DFT results

Pd_1 on Al(100)
functional: r2SCAN+rVV10
remark: the adatom is partly embedded, or the surface buckles under it
closest Al separation at the energetically most favourable adsorption site: 2.37 angstrom
zad − z_top(clean) at the lowest-energy site: -0.06 angstrom
abs(ms) of the adatom from Hirshfeld partitioning, lowest-energy adsorption site: 0.00 μB